Simulation summary

compound & symmetry & system & theory & remark & result \\
\hline
CoNi2 & C2/m & (100) surface, 6.0 Å film & DFT (PBEsol) & - & average nearest-neighbor distance 2.424 Å; film thickness measured between the outermost atomic centers 3.949 Å; shortest nearest-neighbor distance 2.420 Å \\
defect chalcopyrite CdAl2Te4 & I-4 & Zn substituting for Al (site 2 of 2), 1 in 10 & HSE06 hybrid DFT & - & calculated widest band gap in the vicinity of the Fermi level 2.084 eV; calculated energy gap between occupied and unoccupied states 0.056 eV; maximum site-projected spin moment 0.069 μB \\
hexagonal VN & P6₃/mmc, no. 194 & neutral vacant vanadium site (Va_V) (site 2 of 2), supercell size: 32 atoms, chemical potential limit: N-rich & MACE-MPA-0 (machine-learned potential) & - & formation enthalpy 0.55 eV \\
orthorhombic TiNbO₄ & Pnc2, no. 30 & (0 1 0) face, 9.3-Å-thick slab & DFT (PBE) & doubtful: it includes the strain energy of another functional's geometry & surface energy 1.22 J m⁻² \\
MgAl & - & (11-20) film, parent-cubic {110} orientation, thickness of about 9 Å, with replacement of the outermost magnesium by zinc & DFT (PBE) & - & average nearest-neighbor distance 2.792 Å; vertical distance between the top and bottom atoms 6.989 Å; nearest-neighbor distance between a substituted site and the rest of the film 2.776 Å \\
Ti3CN2 & P-3m1 & - & PET-OMAD-S (machine-learned potential) & without LO-TO splitting & highest phonon wavenumber at q = 0 (without LO–TO splitting) 676 cm⁻¹ \\
trigonal Hg₂SSe & P3m1, no. 156 & (112̄0) face, 4.3-Å-thick slab & PET-OMAD-S (machine-learned potential) & - & surface energy 0.14 J m⁻² \\
orthorhombic InAl₂Sb₃ & Imm2, no. 44 & (0 1 0) face, 20.2-Å-thick slab & HSE06@PBE & - & EA 3.83 eV \\